K7 Na1 O12 Sn8(10-11) surface in R32, no. 155 by r2SCAN => surface energy per unit area 0.51 J m-2